Computed values

With r2SCAN, we obtain for CeEu2Si4 (Immm) an imaginary part of the interband dielectric function at 0.5 eV of 47, an imaginary part of the interband dielectric function at 0.75 eV of 35, an imaginary part of the interband dielectric function at 1 eV of 28, an imaginary part of the interband dielectric function at 1.25 eV of 22, an imaginary part of the interband dielectric function at 1.5 eV of 17 and an imaginary part of the interband dielectric function at 2 eV of 11.